{"compound": "amorphous SiO2 with 4.1 OH per nm²", "system": "reaction O-H* + Ru(tmm)(CO)3 → O-Ru(CO)3(tmm·H)* (Ru(tmm)(CO)3 = tricarbonyl(trimethylenemethane)ruthenium) at a full inhibitor layer of tris(dimethylamino)(methyl)silane (bound by SiMe(NMe2)3 + H* → SiC5H15N2* + C2H7N; 1.4 per nm²), 1.45 nm² cell", "method": "optB88-vdW//r2SCAN+rVV10", "remark": "not checked against measurements; from a constrained structure, not a true saddle; one patch of a glass that a learned potential made; the slab has a lower form", "TS energy relative to separated reactants [eV]": 0.59, "activation barrier from the adsorbed state [eV]": 1.43, "change in transition-state energy on inhibition, inhibited minus uninhibited, most favourable site on each surface [eV]": 0.69}
{"compound": "clean Ru(0001)", "system": "reaction C6H15O3Si* + H2 → Si(nPr)(OMe)3 + H* at a full inhibitor layer of trimethoxy(propyl)silane (bound by Si(nPr)(OMe)3 → SiC6H15O3* + ½ H2; 1.9 per nm²), surface cell area 1.57 nm²", "method": "rev-vdW-DF2//r2SCAN+rVV10", "remark": "r2SCAN+rVV10 missed its lab check on layers' densities and losses; a barrierless path may exist; a higher saddle may lie on the way; the reference surface relaxed to a lower form", "TS energy relative to separated reactants [eV]": -0.24, "greatest barrier out of a local minimum on the reaction path [eV]": 0.61}
{"compound": "clean Cu(111)", "system": "reaction Ru(tmm)(CO)3 → Ru(tmm)(CO)2* + CO* (Ru(tmm)(CO)3 = tricarbonyl(trimethylenemethane)ruthenium) at a full inhibitor layer of benzenethiol (bound by PhSH → C6H5S* + ½ H2; 5.4 per nm²), less one molecule per cell,, surface cell area 1.48 nm²", "method": "rev-vdW-DF2//r2SCAN+rVV10", "remark": "not checked against measurements; a higher saddle may lie on the way; a lower path may exist; the inhibitors move aside, over an unknown barrier", "TS energy relative to separated reactants [eV]": 3.67, "activation barrier from the adsorbed state [eV]": 4.03, "change in transition-state energy on inhibition, inhibited minus uninhibited, most favourable site on each surface [eV]": 3.73}
{"compound": "amorphous Al2O3 surface with an OH density of 7.2 nm⁻²", "system": "reaction OctPO3H2 → C8H18O3P* + H* (by O-H scission; OctPO3H2 = octylphosphonic acid), surface cell area 2.22 nm²", "method": "HSE06-D3(BJ)//r2SCAN+rVV10", "remark": "r2SCAN+rVV10 missed its lab check on barriers; one patch of a glass that a learned potential made; other bonds change too; the slab has a lower form", "TS energy relative to separated reactants [eV]": -2.25}
{"compound": "bare TiN(100)", "system": "reaction Mo(PhEt)2 → Mo(PhEt)* + PhEt* (Mo(PhEt)2 = bis(ethylbenzene)molybdenum) at a full inhibitor layer of ethanol (bound by EtOH → C2H5O* + ½ H2; 6.7 per nm²), 1.78 nm² cell", "method": "rev-vdW-DF2//r2SCAN+rVV10", "remark": "not checked against measurements; a structure isn't fully relaxed; a surface atom is drawn up, over an unknown barrier; from a constrained structure, not a true saddle", "TS energy relative to separated reactants [eV]": 8.00, "change in transition-state energy on inhibition, inhibited minus uninhibited, most favourable site on each surface [eV]": 7.80}
{"compound": "amorphous HfO2 with 6.7 OH per nm²", "system": "reaction [C6H6N]* + Ru(tmm)(CO)3 → [C6H6N]Ru(tmm)(CO)2* + CO (Ru(tmm)(CO)3 = tricarbonyl(trimethylenemethane)ruthenium) at a full inhibitor layer of aniline (bound by aniline + OH* → C6H6N* + H2O; 4.2 per nm²), 1.19 nm² cell", "method": "rev-vdW-DF2//r2SCAN+rVV10", "remark": "not checked against measurements; from a constrained structure, not a true saddle; one patch of a glass that a learned potential made", "TS energy relative to separated reactants [eV]": 3.95, "activation barrier from the adsorbed state [eV]": 4.38}
{"compound": "clean W(110)", "system": "reaction Hf(NEtMe)4 → C12H31HfN4* + H* (by C-H scission; Hf(NEtMe)4 = tetrakis(ethylmethylamido)hafnium) at a full inhibitor layer of 3-hexyne (bound by hexyne → C6H9* + ½ H2; 3.4 per nm²), less one molecule per cell,, surface cell area 1.48 nm²", "method": "r2SCAN+rVV10", "remark": "not checked against measurements", "TS energy relative to separated reactants [eV]": -0.28, "activation barrier from the adsorbed state [eV]": 0.72, "change in transition-state energy on inhibition, inhibited minus uninhibited, most favourable site on each surface [eV]": 3.13, "reaction energy from the separated reactants to the adsorbed products [eV]": -1.55}
{"compound": "non-crystalline Si3N4 with 4.3 surface NH2 and 4.3 surface NH per square nanometer", "system": "reaction N-H* + MoO2Cl2 → N-MoO2Cl* + HCl at a full inhibitor layer of methanesulfonic acid (bound by MeSO3H + NH2* → CH3SO3* + NH3; 3.4 per nm²), less one molecule per cell,, surface cell area 1.16 nm²", "method": "ωB97M-V//r2SCAN+rVV10", "remark": "not checked against measurements; its edge-sharing tetrahedra may be unusually reactive; one patch of a glass that a learned potential made; the slab has a lower form", "TS energy relative to separated reactants [eV]": 0.68, "activation barrier from the adsorbed state [eV]": 1.73, "reaction energy from the separated reactants to the adsorbed products [eV]": -0.18, "ΔE_rxn (separated reactants → separated products) [eV]": 0.16}